Simulation summary

[Bi(C₂HO₄)(H₂O)₆]²⁺ in aqueous solution, dodecahedral, singlet, ligand bound by 2 carboxyl O, protonated at carboxyl O; ligand, in any protonation state: oxalate by B3LYP-D4/C-PCM with 12 explicit outer waters → mean bismuth–carboxyl oxygen bond length 2.516 Å, ⟨r(Bi–OH2)⟩ 2.536 Å, hydrogen-bond number NHB (donor: solute, acceptor: outer waters) 12, number of H-bonds accepted from outer-shell waters 7